compound & space group & case & functional & remark & surface energy [J/m2] & experimental value \\
\hline
(10-10) SrCaMg4 surface & P63mc, No. 186 & t_film = 11.0 Å & PET-MAD-S 1.6 (machine-learned potential) & - & 0.64 & - \\
GeSi2C2Sn & P3m1 & (11-20) surface, 5.2 Å film & GGA-PBEsol & - & 0.99 & - \\
(001) FeSi-type RuSi surface & - & t_film = 9.4 Å & SCAN & doubtful: it includes the strain energy of another functional's geometry & 2.36 & - \\
Ni & Fm-3m & (001) surface, 21.1 Å film & GGA-PBEsol & doubtful: it includes the strain energy of another functional's geometry & 2.60 & Ni (Fm-3m): mean surface energy 1.73 J/m² \\
(11-20) NiCuIn surface & P3m1, No. 156 & t_film = 4.3 Å & DFT-LDA & doubtful: it includes the strain energy of another functional's geometry & 1.46 & - \\
fcc Ir & Fm-3m & (001) surface, 17.3 Å film & MEAM (force field) & - & 2.91 & - \\
(110) GaSb-I surface & - & t_film = 4.3 Å & PET-MAD-S 1.6 (machine-learned potential) & - & 0.48 & - \\
(010) SnSi3CGe3 surface & Cm, No. 8 & t_film = 3.8 Å & GGA-PBEsol & doubtful: it includes the strain energy of another functional's geometry & 0.75 & - \\
(010) Al2In2BP5 surface & Cm, No. 8 & t_film = 3.8 Å & GGA-PBE & - & 0.49 & - \\
(11-20) gamma-MoC surface & - & t_film = 8.7 Å & GGA-PBEsol & doubtful: it includes the strain energy of another functional's geometry & 3.81 & - \\
galena (PbS) & Fm-3m, No. 225 & (001)-oriented surface, t_film = 6.0 Å & revTPSS & doubtful: it includes the strain energy of another functional's geometry & 0.14 & - \\
(100) Ni2GaSb surface & Pmn21, No. 31 & t_film = 7.3 Å & PET-OMat-S (machine-learned potential) & - & 1.00 & - \\